* F-covered AlN(0001), 3 F per 4 top-layer Al, etch step *AlF + HCl(g) → *AlF-Cl + H (on 1 N), where Cl is shared with Al (HCl splitting its H-Cl bond), at a site with one Al that starts bonded to F at 1.67, N at 1.91, N at 1.93 and N at 1.93 Å, 1.00 nm² cell: RPBE//r2SCAN+rVV10 (remark: not checked against measurements; a higher saddle may lie on the way; a lower path may exist; the molecule first splits at other atoms; the polar slab has an unscreened field; the saddle covers only a later part of the step) forward barrier from the adsorbed state 1.47 eV, ETS (relative to separated reactants) 1.05 eV
* α-cristobalite SiO2(101) surface with a coverage of 4.9 Cl/nm², etch step (*O)SiCl3 + Cl2(g) → *OCl + SiCl4(g) (Cl2 breaking the last Si-O back bond; once the site has reacted with 2 HCl), lateral cell size: 1.63 nm²: HSE06-D3(BJ)//r2SCAN+rVV10 (remark: r2SCAN+rVV10 missed its lab check on barriers; a lower path may exist) forward barrier from the adsorbed state 3.01 eV, ETS (relative to separated reactants) 2.72 eV, ΔE‡_rev (adsorbed products → TS) 1.60 eV, overall energy barrier (largest increase from any state to a subsequent one, including desorption) 3.01 eV
* vitreous Hf2Si2O5N2, reaction Si-N + HBr → Si-Br + H-N of one molecule with one Si-N bond, at one 1.75 Å bond picked for a low transition state and as typical, with the attacked Si bonded to 2 O and 2 N, and the leaving N to 3 Si at angles of 110° and 120° to the bond: r2SCAN on r2SCAN+rVV10 geometries (remark: barely checked against measurements; a learned potential made the glass; other bonds change too; probably about 0.2 eV too low, to judge by coupled cluster on molecules; the search is unsure in glasses with a metal; includes the molecule's move from another atom, where it may react more easily; the attacked bond doesn't fully break; a higher saddle may lie on the way) activation energy relative to the molecule's lowest-energy state next to the bond 0.41 eV
* vitreous SnO2, reaction Sn-O + NH3 → Sn-NH2 + H-O of one molecule with one Sn-O bond, representative scissile bond of 2.07 Å, attacked Sn center 5-fold coordinated by O, departing O 3-fold by Sn, angled 113° and 128° from that bond: r2SCAN on r2SCAN+rVV10 geometries (remark: barely checked against measurements; a learned potential made the glass; other bonds change too; probably about 0.2 eV too low, to judge by coupled cluster on molecules; the search is unsure in glasses with a metal; includes the molecule's move from another atom, where it may react more easily; the attacked bond doesn't fully break) activation energy relative to the molecule's lowest-energy state next to the bond 1.29 eV
* GaN(000-1):H, reaction InCH3(g) + H* → InH(CH3)* (insertion in a surface bond) at a surface N atom, H on 3 of every 4 surface atoms, 1.05 nm² slab cell: rev-vdW-DF2//r2SCAN+rVV10 (remark: not checked against measurements) Ea (relative to the adsorbed state) 1.51 eV, TS energy vs. separated reactants 0.44 eV, Ea,rev 1.08 eV
* clean (110) surface of AlAs, reaction As(CH3)3(g) → As(CH3)2* + CH3* (dissociative adsorption; As(CH3)2 goes to the As atom and CH3 to the Al atom) at two bonded surface atoms (bare Al and bare As), computational cell spanning 1.36 nm^2: RPBE//r2SCAN+rVV10 (remark: r2SCAN+rVV10 missed its lab check on barriers) forward barrier from the adsorbed state 1.99 eV, energy of the transition state with respect to the infinitely separated reactants 1.57 eV, Ea,rev 1.62 eV
* hydroxylated HfO2 (monoclinic) (-111), 2.3 terminal + 2.3 bridging OH/nm^2, reaction Co(CO)3(NO) → Co(CO)2(NO)* + CO (neutral ligand's displacement), 1.31 nm² simulation cell: RPBE//r2SCAN+rVV10 (remark: not checked against measurements; a higher saddle may lie on the way; a more strongly bound state lies off this path) Ea (relative to the adsorbed state) 1.31 eV, overall energy barrier including desorption (largest rise from any state to a later one) 1.80 eV
* hydroxylated α-Al2O3(0001), with 15.3 bridging OH per nm², reaction O-H* + In(NMe2)3 → O-In(NMe2)2* + HNMe2 (first ligand exchange), computational cell spanning 1.37 nm^2: r2SCAN+rVV10 (remark: this method missed its lab check on barriers; a barrierless path may exist) forward barrier from the adsorbed state 0.41 eV, energy of the transition state with respect to the infinitely separated reactants -2.02 eV, ΔE‡_rev (adsorbed products → TS) 0.67 eV, overall energy barrier including desorption (largest rise from any state to a subsequent one) 1.01 eV
* Ge(100)-(2×1) fully covered by OH–Ge–Ge–H dimers, all oriented the same way within the row, etch step (*Ge)2(*GeH)Ge(OH) + HCl(g) → (*Ge)2(*GeH)GeCl + H2O(g) (HCl replacing OH), reacting Ge with initial Ge–O 1.80 Å and Ge–Ge 2.44, 2.45, 2.52 Å, 1.80 Å bond cleaved, 1.28 nm² supercell: RPBE//r2SCAN+rVV10 (remark: r2SCAN+rVV10 missed its lab check on barriers; a higher saddle may lie on the way; a proton is already shared or passed in the adsorbed state; the saddle covers only a later part of the step) forward barrier from the adsorbed state 0.02 eV
* (0001) face of β-Si3N4 bearing 6.0 NH2 and 6.0 NH per 100 Å², reaction B-N-H* + SiH2Cl2 → B-N-SiH2Cl* + HCl (next cycle's ligand exchange; following N-H* + BCl3 → N-BCl2* + HCl and then N-BCl2* + NH3 → N-BCl(NH2)* + HCl and then N-BCl(NH2)* + NH3 → N-B(NH2)2* + HCl; the grafted B is bonded to one NH of the surface), computational cell spanning 1.50 nm^2: rev-vdW-DF2//r2SCAN+rVV10 (remark: r2SCAN+rVV10 missed its lab check on barriers) forward barrier from the adsorbed state 0.46 eV, energy of the transition state with respect to the infinitely separated reactants -0.17 eV, ΔE‡_rev (adsorbed products → TS) 0.69 eV, overall energy barrier including desorption (largest rise from any state to a subsequent one) 1.12 eV
* bare amorphous InGaZnO4, etch step COF2(g) → COF (on 1 Ga and 1 O) + F (on 2 Zn), with the surface's O-Ga and In-O formed (COF2 breaking its C-F bond), 1.16 nm² cell: RPBE//r2SCAN+rVV10 (remark: not checked against measurements; a higher saddle may lie on the way; one patch of a glass that a learned potential made; the path starts from an adduct; the saddle covers only a later part of the step) forward barrier from the adsorbed state 0.27 eV, ETS (relative to separated reactants) 0.50 eV, largest energy rise from any state to a later one on the reaction profile (overall barrier) 0.50 eV
* bare TiN(100), reaction MeOH → OMe* + H* (dissociative adsorption), 1.16 nm² cell: r2SCAN+rVV10 (remark: this method missed its lab check on barriers; its electronic state is in doubt) Ea (relative to the adsorbed state) 0.37 eV, TS energy vs. separated reactants -0.47 eV, Ea,rev 0.33 eV
* (111) surface of silicon with one Cl atop every top-layer Si atom, etch step F2(g) → F (on its neighbour Si) + F (on the site's own Si), with the surface's Si-Si and Si-Si (the named bond) parted, and Si-Cl formed (the first reaction of F2 near the Si-Si back bond of (*Si)2SiCl2; once the site has reacted with 1 Cl2), in-plane supercell area: 1.15 nm2: rev-vdW-DF2//r2SCAN+rVV10 (remark: r2SCAN+rVV10 missed its lab check on barriers; a structure isn't fully relaxed; an adsorbed atom starts beneath the surface; another bond may react more easily; includes the strain of a crowded layer) activation energy Ea, referenced to the adsorbed state 0.41 eV, ETS relative to the separated reactants 0.30 eV, reverse reaction barrier 7.49 eV, effective activation energy Ea,eff (largest uphill climb from any state to a later one) 0.41 eV
* (110)-oriented CuCl surface, ligand transfer Cl* + Hdmae → dmae* + HCl (dmae = 2-dimethylaminoethoxide), which hands dmae to a top Cu atom (originally bonded to 3 Cl), in-plane supercell area: 1.60 nm2: r2SCAN+rVV10 (remark: this method missed its lab check on barriers; a bond has opened before the start, over an unknown barrier; a lower path may exist; other bonds change too; the saddle may be that of another motion; the whole slab distorted, so it may not be the real surface) activation energy Ea, referenced to the adsorbed state 1.79 eV
* H-terminated Ge(001)-(2×1) except at the reaction site, reaction H* + Cl* → HCl(g) (recombinative desorption) at neighbouring atoms of two dimers in one row (Ge-H and Sn-Cl), 2.56 nm² simulation cell: r2SCAN+rVV10 (remark: this method missed its lab check on barriers; no saddle was found) reaction barrier 2.15 eV
* H-covered InN(0001), reaction N2H4(g) + H* → N2H3* + H2(g) (exchange with a surface group; the molecule's H atom bonds to the surface group's H atom, and the rest of the molecule stays on the surface) at a surface In atom, H on three top atoms in four, 1.30 nm² cell: r2SCAN+rVV10 (remark: not checked against measurements; other bonds change too) Ea (relative to the adsorbed state) 0.86 eV, TS energy vs. separated reactants -1.12 eV, reverse barrier (from the adsorbed state) 0.70 eV, overall energy barrier including desorption (largest rise from any state to a later one) 0.89 eV